r²SCAN+rVV10 gives BiRhSr3 (#12) a theoretical band gap with spin-orbit coupling of 0.00 eV. r²SCAN+rVV10 gives C4H4O2 (#2) an electron density of states mass of 8.4 m_e, an effective density of conduction states at 300 K of 6.1e+20 per cm³, a distance to the next conduction band of 0.41 eV, a hole mass of 3.9 m_e, a hole density of states mass of 7.2 m_e and an effective density of valence states at 300 K of 4.8e+20 per cm³. r²SCAN+rVV10 gives C8H8CuN6O4 (#14) a shear modulus of 7.5 GPa, a Young's modulus of 19.7 GPa, a Poisson ratio of 0.32, a density of 1.98 g/cm³, a hydrostatic bulk modulus of 17.0 GPa and a universal anisotropy index of 2.6. r²SCAN+rVV10 gives UPb2Se4 (#55) a volume of 30.1 Å³/atom. r²SCAN+rVV10 predicts that Bi4Hg2YbEu (#107) has an energy of formation of -0.52 eV/atom. r²SCAN+rVV10 shifted to the HSE06 gap gives C6H2N6O2 (#14) a refractive index at long wavelengths of 1.88, an electronic permittivity of 3.52, a refractive index at 589 nm of 1.94, a birefringence at long wavelengths of 0.344, a birefringence at 589 nm of 0.375 and a Abbe number of 19. r²SCAN+rVV10 predicts that C28H40B2N8Ni (P-1) has a quadrupole coupling size (B) of 1.96 MHz and a highest NQR line (B) of 1.09 MHz. DFT-r2SCAN predicts that IrYC (#131) has an energy of formation of -0.62 eV/atom. r²SCAN+U gives Pu2Br2F3 (#12) an energy above hull of 37 meV/atom and a density of 8.31 g/cm³. DFT-r2SCAN predicts that CuNi2Ti (#59) has an elastic constant (C11) of 341 GPa, an elastic constant (C12) of 108 GPa, an elastic constant (C13) of 131 GPa, an elastic constant (C22) of 321 GPa, an elastic constant (C23) of 147 GPa and an elastic constant (C33) of 308 GPa. DFT-r2SCAN gives Ti3Er2Si4 (#92) a mean Bader basin volume (Er) of 15.6 Å³, a mean Bader basin volume (Ti) of 11.5 Å³ and a mean Bader basin volume (Si) of 23.1 Å³. DFT-r2SCAN gives Fe6MgGe6 (#71) a net moment of 0.00 μB/atom. DFT-HSE06 predicts that Cu2Li2CsBr6 (#2) has a theoretical least direct gap of 0.67 eV. r²SCAN+rVV10 predicts that YBa5S6 (#12) has an electrons per atom (filled shells, Ba 5p) of 6.0, a band centre from the Fermi level (filled shells, Ba 5p) of -14.28 eV, an electrons per atom (filled shells, Y 4d) of 1.8, an electrons per atom (filled shells, S 3p) of 5.3 and a band centre from the Fermi level (filled shells, S 3p) of -3.90 eV. DFT-r2SCAN gives MgPt4ZnAl2 (R-3m) a volume of 14.5 Å³/atom. DFT-r2SCAN predicts that SnGa3Ag4Sr2 (#115) has a width of hyperbolic range of 0.00 eV and a mean interband ε2 from 800 to 2500 nm of 42.